Calculated properties

PtPb2 (I4/mcm) by DFT-r2SCAN → rigidity modulus 16 GPa, Young modulus 45 GPa
VCr₂Li₃O₆ (C2/m) by DFT-r2SCAN → rigidity modulus 86 GPa, Young modulus 213 GPa
WTi₂ (P3̄m1) by DFT-PBEsol → rigidity modulus 48 GPa, Young modulus 132 GPa
Cd₂Y₁₃ (P1̄) by r2SCAN+rVV10 → rigidity modulus 22 GPa, Young modulus 57 GPa
Nb₂Ba₂O₇ (C2/m) by DFT-r2SCAN → rigidity modulus 15 GPa, Young modulus 41 GPa
FeKP (P4/nmm) by r2SCAN+rVV10 → rigidity modulus 9 GPa, Young modulus 22 GPa
molybdenum borocarbide (Cmcm) by DFT-PBEsol → rigidity modulus 201 GPa, Young modulus 504 GPa [measured: Young's modulus = 460 GPa (orthorhombic)]
Ca2PdIn3 (Cm) by DFT-r2SCAN → rigidity modulus 24 GPa, Young modulus 64 GPa
Zn₅PtZr (P4/mmm) by DFT-r2SCAN → rigidity modulus 50 GPa, Young modulus 130 GPa
Sc3SbTe2 (Immm) by DFT-r2SCAN → rigidity modulus 37 GPa, Young modulus 93 GPa
NbSc₃₅Sb₁₈P₁₈ (P3m1) by DFT-r2SCAN → rigidity modulus 52 GPa, Young modulus 129 GPa
Al₃Sc₂Gd₃O₁₂ (P1) by DFT-r2SCAN → rigidity modulus 106 GPa, Young modulus 270 GPa
Sn₂Ir₂Sr₃ (Pbcm) by DFT-r2SCAN → rigidity modulus 30 GPa, Young modulus 78 GPa
NiMgLa₂O₆ (R3̄) by r2SCAN+U → rigidity modulus 76 GPa, Young modulus 199 GPa
titanium dioxide (Fd3̄m) by DFT-r2SCAN → rigidity modulus 18 GPa, Young modulus 52 GPa [measured: TiO2 (rutile, P42/mnm): shear modulus = 112.04 GPa (single crystal, 298 K, Hill average from single-crystal constants, ultrasonic pulse); TiO2 (tetragonal): Young's modulus = 280 GPa]
Ti₃O₂ (R3̄c) by DFT-r2SCAN → rigidity modulus 120 GPa, Young modulus 304 GPa